First-principles data

At the r2SCAN level, decohesion between adjacent (100) planes in PdSi [No. 62] (MnP prototype, lattice parameters b < a < c, cut across a 0.83 Å interplanar gap, each side ending in Si) shows a rigid-body separation energy E_sep at a crack opening of 0.15 Å of 0.107 J/m^2, a rigid-body separation energy E_sep at a crack opening of 0.3 Å of 0.372 J/m^2, a rigid-body separation energy E_sep at a crack opening of 0.45 Å of 0.719 J/m^2, a rigid-body separation energy E_sep at a crack opening of 0.6 Å of 1.097 J/m^2, a rigid-body separation energy E_sep at a crack opening of 0.8 Å of 1.595 J/m^2 and a rigid-body separation energy E_sep at a crack opening of 1.05 Å of 2.151 J/m^2.
According to ωB97M-V//ωB97X-D3(BJ), gas-phase cleavage of W(PF3)4⁺ into W(PF3)3 and PF3 with charge retention on PF3 (remark: not checked against measurements) has a dissociation energy D_0 of 5.09 eV.
At the r²SCAN + one-dimensional multiphonon theory with HSE06 coupling level, interstitial H in BN [F-43m] (net spin 0 μB at charge +1 and 1 μB at charge 0) (remark: from an extrapolated curve; such values missed their lab check badly, and real capture can be far faster) shows a direct nonradiative multiphonon electron capture cross section at T = 300 K, initial charge state +1 of 3e-14 cm².
According to ωB97M-V//ωB97X-D3(BJ), the gas-phase dissociation CrCp(CO)2(NO)⁺ → Cr(CO)2(NO) + Cp⁺ (remark: not checked against measurements; the double hybrid and the other functionals disagree; spin-contaminated) has a dissociation energy D_0 of 5.35 eV.
According to r2SCAN, Ge on La's site next to interstitial O in hexagonal La2O3 [P-3m1] (in its lowest form at each charge) (remark: not checked against measurements) has a defect relaxation volume in charge state -1 at EF = E_VBM of 7.3 Å³, a defect relaxation volume in charge state -1 at EF = E_CBM of 7.0 Å³, a formation energy shift per percent of tensile biaxial (001) strain, q = -1, at EF = EV of 89 meV/%, a strain sensitivity of the defect formation energy under [100] uniaxial tensile stress, signed minimum over orientations (q = -1, Fermi level at VBM) of 10 meV/% and a formation energy change per unit tensile strain under [100] uniaxial stress, highest value over orientations, q = -1, EF at the valence band maximum of 21 meV/%.
According to r²SCAN+rVV10//rev-vdW-DF2, CO/Ti5Si3(0001) with mixed Si/Ti termination (remark: the same calculation in rev-vdW-DF2 missed its lab check; run without spin, with rev-vdW-DF2's change with spin added; the program warned about an electronic state) has an adsorption energy E_ads (negative = bound) of -2.76 eV and an energy of formation from CH4(g), H2O(g) and H2(g) of 0.31 eV.
At the r²SCAN-D4/SMD//B3LYP-D4 level, the aqueous cleavage of the Si-Si bond of SiH2-Si on an edge of a ten-atom cage cut from silicon and capped with H, as on a (100) face (a cluster model of silicon) by NH2O⁻ (3 further explicit waters, etchant at 1 mol/L, associative path) (remark: this method missed its lab check; the change with temperature is unreliable) shows a log10 of the reaction rate per bond in 1/s from the Eyring equation at 80 °C with 1 M etchant of 3.5.
At the r2SCAN level, Ru [Fm-3m] (in uniaxial strain normal to (111), lateral lattice held) (remark: run without spin, though a magnetic state lies lower at the highest stress; past the first instability in r2SCAN) shows a normal stress σ along the in-plane [1-10] direction at the highest point of the stress-strain curve (σ > 0 in tension) of 16.0 GPa, a normal stress along the in-plane direction transverse to [1-10] at the highest stress (tensile positive, compressive negative) of 16.0 GPa, a smallest ruthenium–ruthenium separation at maximum stress between atoms that were neighbours at zero strain of 2.68 Å and a largest separation of initially neighboring ruthenium atoms at the highest stress reached of 3.01 Å.
According to PBEsol on rescaled r²SCAN geometries, ScAl2 [No. 227] (remark: not checked against measurements) has a bulk ballistic G/A along [10-1] (T = 300 K) of 0.545 ×10¹⁵ S/m².
At the r2SCAN level, an extra Ge atom in amorphous Si4O5N2 (charge +1, mean over cells' lowest sites) (remark: this method missed its lab check; a learned potential made the glass; charge or spin leaves the guest in some cells) shows a nearest-neighbour distance from Ge of 1.96 Å.
According to r²SCAN molecular dynamics, the recoil ejection of HfS from the surface of reconstructed bare monoclinic HfO2(001) with O then replaced by S at 0.9 per nm² (HfS with its shared ligands kicked outward normal to the surface, its Hf bonded to 5 surface O atoms and its S atoms making 2 bonds to surface Hf, Hf 0.88 Å under the uppermost atom, 1.06 nm², 0 K) (remark: not checked against measurements) has an outward E_kin of HfO2S after escape (estimate for 21.61 eV recoil) of 0.35 eV and an outward E_kin of HfO2S after escape (estimate for 32.97 eV recoil) of 11.96 eV.
At the r²SCAN+rVV10 level, the Au(111)/Pca2_1-ZrO2(111)/Au(111) junction in short circuit (6 cation planes thick, fcc Au strained to fit the film, abrupt single-domain model, polarization counted from cubic fluorite, at the interface that the polarization points away from) (remark: not checked against measurements; the electrode is strained by up to 6.8%; an electrode reconstructed) shows an area-normalised count of contacts from film oxygen to electrode gold of 4.4 per nm², a shortest contact distance between film O and electrode Au atoms of 2.16 Å, an average length of interfacial contacts between O atoms of the film and Au atoms of the electrode of 2.18 Å, an area-normalised count of contacts from film zirconium to electrode gold of 15.3 per nm², a shortest contact distance between film Zr and electrode Au atoms of 3.45 Å and an average length of interfacial contacts between Zr atoms of the film and Au atoms of the electrode of 3.62 Å.
According to r2SCAN, Si-site B paired with Si-site Sc in 4H-SiC [No. 186] (lowest-energy configuration for each charge state) (remark: its two charges lie on unlike sites or axes; not checked against measurements) has an acceptor ionization energy (0/−1) of 0.29 eV, a pressure coefficient of ε(0/-1) − EV of 16 meV/GPa and a pressure coefficient of EC − ε(0/-1) of -13 meV/GPa.
According to r2SCAN, an O atom (bonded to 1 In, 1 Ga and 1 Zn; 3.33 Å from the defect) at interstitial H (charge -1; as H on metal; nearest metals Zn at 1.6 Å, Ga at 1.8 Å, In at 2.8 Å, In at 3.1 Å and In at 3.3 Å) in amorphous mixed oxide of indium, gallium and zinc in the atomic proportions 2:1:2 (remark: not checked against measurements; a learned potential made the glass; usually not the lowest form at this charge; without the cell's charged background, about 0.2 eV higher per unit of positive charge; with the core hole its sign may differ) has an initial-state ΔBE(O 1s) vs. the O mean in the defect-free film of 0.18 eV and an initial-state O 1s core-level shift (CLS) from the same atom's binding energy in the pristine structure of 0.10 eV.
At the r²SCAN with HSE06 band edges level, Zn-site Ru in ZnO (remark: such peaks were too low in GaN) shows a peak photon energy emitted if hole capture by the +1 charge state is radiative of 0.96 eV.
According to HSE06, Ga-site Be paired with Ga-site Mg in beta-Ga2O3 [No. 12] (charge -1, spin 1/2, on the Ga site with 4 O at a mean 1.84 Å and the Ga site with 6 O at a mean 2.00 Å, about C1 symmetry, nucleus: Mg with 6 O at 2.00 to 2.17 Å, part of the defect, 2.17 Å from the atom with the most spin) has a ²⁵Mg nuclear quadrupole coupling constant of -5.85 MHz, an EFG asymmetry (Vxx − Vyy)/Vzz of 0.81, a Voronoi atomic spin population ρ of -0.004 electrons, an atomic s spin population ρs (PAW sphere) of -0.001 electrons and a p-projected spin magnetization within the atom's PAW sphere of -0.001 electrons.
According to ωB97M-V//ωB97X-D3(BJ), the gas-phase dissociative ionization e⁻ + AlMe2(iPr-amd) → AlMe2 + iPr-amd⁺ (rearranged) + 2 e⁻ (iPr-amd: N,N'-diisopropylacetamidinato) (remark: not checked against measurements) has a 0 K thermochemical limit for the reaction of 10.83 eV.
According to PBEsol ΔSCF on r²SCAN geometries, Y-site Ca paired with the O vacancy in cubic Y2O3 [No. 206] (charge -1, on the Y site with 6 O at 2.28 Å, atom: Ca with 5 O at 2.33 to 2.37 Å, part of the defect) (remark: such values missed their lab check, which had only other elements) has a Ca 2p core-level binding energy shift relative to substitutional Ca on the Y site in charge state -1 of -0.37 eV.
According to r²SCAN+rVV10, the etch step (*Ge)(*GeH)2Ge• + XeF2(g) → (*Ge)(*GeH)2GeF + XeF(g) (the dangling bond taking F from XeF2) on Ge(110):H (1 H per top Ge) (A_cell = 1.36 nm²) (remark: its k-points omit Γ, so the gap may be too wide) has a highest occupied level of the slab relative to the vacuum level before reaction of -4.88 eV and a vacuum-aligned LUMO level of the starting slab of -4.07 eV.
At the harmonic transition-state theory on RPBE//rev-vdW-DF2 level, the elementary step Si3H8* → SiH3SiH2* + SiH3* on CoSi(100) (Co/Si termination) precovered with 1.3 N,N'-diisopropylacetamidinate per nm² (1.56 nm² cell, iPr-amd: N,N'-diisopropylacetamidinate) (remark: an adsorbate has partly split; an adsorbed state may be short-lived; it may split as it lands) shows a log10 of the forward rate coefficient in s⁻¹ at 200 °C of 8.0, a log10 of the forward rate coefficient in s⁻¹ at 300 °C of 8.9 and a log10 of the forward rate coefficient in s⁻¹ at 400 °C of 9.5.
According to HSE06, Ga-site Fe paired with Ga-site Mg in GaN (charge 0, spin 2, about Cs symmetry, nucleus: Ga with 4 N at 1.94 to 1.97 Å, 3.2 Å from the atom with the most spin, mean of 2 alike) has a ⁶⁹Ga quadrupole coupling constant of 7.58 MHz, an EFG asymmetry (Vxx − Vyy)/Vzz of 0.36, a Voronoi atomic spin population ρ of 0.010 electrons, an atomic s spin population ρs (PAW sphere) of 0.003 electrons, a p-projected spin magnetization within the atom's PAW sphere of 0.006 electrons and a d contribution to the site's PAW-sphere spin magnetisation of 0.002 electrons.
At the HSE06 on r²SCAN geometries level, an O atom (bonded to 2 Ga and 1 Zn; 2.85 Å from the defect) at an O vacancy (charge +2; the missing O was bonded to 3 Ga; nearest metals Ga at 2.2 Å, Ga at 2.5 Å, Ga at 2.6 Å, Ga at 3.1 Å and Zn at 3.1 Å) in amorphous Ga-Zn oxide (Ga:Zn = 5:1) (remark: such values missed their lab check; a learned potential made the glass) shows a NQCC C_Q for ¹⁷O of 5.38 MHz.
At the TASK on r²SCAN geometries level, InGaZnO4 (R3m) with Ge on 4% of the Ga sites (4.9×10²⁰ cm⁻³) (crystal with Ga and Zn in separate layers, periodic array of neutral dopants, at the undoped r2SCAN lattice, no spin-orbit coupling) (remark: not checked against measurements) shows a theoretical undoped host band gap of 2.669 eV.
According to PBEsol ΔSCF on HSE06 geometries, a Si atom (bonded to 1 O at 1.72 Å, 1 H at 1.73 Å and 3 Si at 2.32 to 2.36 Å; bonded to the added H; 1.2 Å into the Si from the interface) at interstitial H (charge -1; 2.6 Å into the Si from the interface) in a stack of SiO2 on Si(110) (remark: atoms' shifts narrowly missed their lab check; one small model of the interface; the frozen core made Si's shifts 12% too large in test molecules) has a silicon 2p core-electron binding energy relative to its average inside the Si with the defect absent of -0.21 eV, an initial-state Si 2p CLS vs. the mean line of the defect-free Si interior of -0.49 eV and a final-state contribution to the Si 2p core-level shift relative to the mean line inside defect-free Si of 0.28 eV.